Computed values

r2SCAN+rVV10 run on Ga3SbAs2 (space group C222_1) finished: density = 5.46 g cm⁻³, energy relative to competing phases = 22 meV per atom, crystal binding energy relative to isolated atoms = 3.34 eV/atom
DFT (r2SCAN) run on Sr2GeO4 (strontium orthogermanate) (space group P2_1/c) finished: density = 4.96 g cm⁻³, energy relative to competing phases = -51 meV per atom, crystal binding energy relative to isolated atoms = 5.44 eV/atom
r2SCAN+U run on MgNiO2 (space group Fd-3m) finished: density = 5.18 g cm⁻³, energy relative to competing phases = 12 meV per atom
DFT (r2SCAN) run on Cu2GeO5 (space group Pnma) finished: density = 4.97 g cm⁻³, energy relative to competing phases = 171 meV per atom, crystal binding energy relative to isolated atoms = 4.14 eV/atom